Formula & System & Theory & Result \\
\hline
hydroxylated monoclinic ZrO2(-111), with 4.5 bridging OH per nm² & C atom (bonded to H, N and C, and to Zr of the surface) of intact adsorbed pyrrole, coverage 0.75 per nm² & r2SCAN on r2SCAN+rVV10 geometries & initial-state Bader charge of C (no core hole) 0.23 e; Bader charge of C with the core hole (hole charge included) -0.82 e; Bader electron gain ΔN of the adsorbate in response to core ionization (overestimates the transferred charge) 0.12 \\
Cu(111) (clean surface) & C atom (bonded to 3 H and C; one of 3 alike) of intact adsorbed tBuOH, 1.14 nm⁻² coverage & r2SCAN on r2SCAN+rVV10 geometries & initial-state Bader charge of C (no core hole) 0.03 e; range of initial-state C 1s core-level shifts among like atoms (max − min) 0.19 eV \\